Simulation summary

InGaZnO₄ (P2/m), Mn replacing Ga, ordered Ga/Zn rows, net charge +1, S = 3/2 spin state, roughly Cs-symmetric; HSE06; integrated spin density summed over all Ga sites: 0.02 electrons; integrated spin density summed over all In sites: 0.01 electrons; integrated spin density summed over all Mn sites: 2.93 electrons; integrated spin density summed over all O sites: 0.03 electrons; integrated spin density summed over all Zn sites: 0.00 electrons
GaN, Na replacing Ga, +1 charge state, S = 3/2, near-C3v symmetry; HSE06; integrated spin density summed over all Ga sites: -0.07 electrons; integrated spin density summed over all N sites: 3.00 electrons; integrated spin density summed over all Na sites: 0.07 electrons